Computed values

CaMgAl in C2/m by DFT-r2SCAN => near-Fermi-level density of states (DOS, window half-width ≈ 0.4 eV) 0.530 states/eV per atom
MoPt2 in Cmcm, W substituting for Mo, 1 in 12 by DFT-HSE06 => near-Fermi-level density of states (DOS, window half-width ≈ 0.4 eV) 0.402 states/eV per atom
SrMg<sub>2</sub>Rh<sub>2</sub> in I4/mmm, V<sub>Rh</sub><sup>0</sup> center, 25-atom supercell by DFT-HSE06 => near-Fermi-level density of states (DOS, window half-width ≈ 0.4 eV) 0.327 states/eV per atom
Ni5Cu7 in P3m1, Mn substituting for Cu (site 6 of 7), 14.3% Mn by DFT-HSE06 => near-Fermi-level density of states (DOS, window half-width ≈ 0.4 eV) 0.279 states/eV per atom, spin polarisation in the vicinity of the Fermi level -17.03 %, total spin magnetic moment of the cell 8.902 μ_B, maximum local spin moment 4.088 μ_B
B20 PtAl in P213, Ge substituting for Al, 1 in 16 by DFT-HSE06 => near-Fermi-level density of states (DOS, window half-width ≈ 0.4 eV) 0.084 states/eV per atom
Zr<sub>2</sub>ZnN in Cmcm by DFT-PBEsol => near-Fermi-level density of states (DOS, window half-width ≈ 0.4 eV) 0.457 states/eV per atom, polycrystalline shear modulus in the Voigt-Reuss-Hill approximation 86.50 GPa, polycrystalline Young's modulus (Hill) 218.3 GPa, ω<sub>max</sub>(Γ) of the simulation cell 549.3 cm^-1, Poisson's ratio (Voigt–Reuss–Hill average) 0.262, polycrystalline longitudinal sound velocity 6.125 km/s
Zr3Ti4NiSi8 in Pm, neutral Ni interstitial, 32-atom cell by r2SCAN+rVV10 (remark: doubtful: the average over energy may be far from the value at the Fermi level itself, and can even change the other way) => near-Fermi-level density of states (DOS, window half-width ≈ 0.4 eV) 0.413 states/eV per atom
Ca<sub>2</sub>Pt<sub>4</sub>AuSn<sub>3</sub> in P-4m2, Ca<sub>Sn</sub><sup>0</sup> center (5-fold site), 30-atom supercell by WC => near-Fermi-level density of states (DOS, window half-width ≈ 0.4 eV) 0.418 states/eV per atom
CuMn4GaSe8 in I-4m2, neutral Ga-on-Mn antisite, 28-atom cell by DFT-r2SCAN => near-Fermi-level density of states (DOS, window half-width ≈ 0.4 eV) 0.335 states/eV per atom, spin polarisation in the vicinity of the Fermi level 92.89 %, total spin magnetic moment of the cell 27.97 μ_B, maximum local spin moment 4.102 μ_B
TiTaCo<sub>2</sub>Al<sub>4</sub> in P4mm, Ti<sub>Ta</sub><sup>0</sup> center, 32-atom supercell by DFT-HSE06 => near-Fermi-level density of states (DOS, window half-width ≈ 0.4 eV) 0.430 states/eV per atom
CaY<sub>3</sub> in P6<sub>3</sub>/mmc by DFT-r2SCAN => near-Fermi-level density of states (DOS, window half-width ≈ 0.4 eV) 1.801 states/eV per atom
ordered Sr<sub>0.5</sub>Ca<sub>0.5</sub>Mg<sub>0.25</sub>Zn<sub>0.75</sub> in Fmmm by DFT-r2SCAN => near-Fermi-level density of states (DOS, window half-width ≈ 0.4 eV) 0.737 states/eV per atom, formation energy referenced to the I4/mmm phases of Sr<sub>4</sub>MgZn<sub>3</sub> and Ca<sub>4</sub>MgZn<sub>3</sub> 11.05 meV per atom
MgIr<sub>2</sub>O<sub>6</sub> in P4<sub>2</sub>/mnm by DFT-HSE06 => near-Fermi-level density of states (DOS, window half-width ≈ 0.4 eV) 0.234 states/eV per atom
RhZn7 in Fm-3m, neutral Zn vacancy (next to 2 Rh and 10 Zn), 32-atom cell by mBEEF => near-Fermi-level density of states (DOS, window half-width ≈ 0.4 eV) 0.349 states/eV per atom
cubic perovskite BaMoO<sub>3</sub> in Pm-3m, Na<sub>Ba</sub> center, dopant: Na, 7.14% by DFT-HSE06 => near-Fermi-level density of states (DOS, window half-width ≈ 0.4 eV) 0.307 states/eV per atom
IrIn6 in P4/mmm by r2SCAN+rVV10 => near-Fermi-level density of states (DOS, window half-width ≈ 0.4 eV) 0.430 states/eV per atom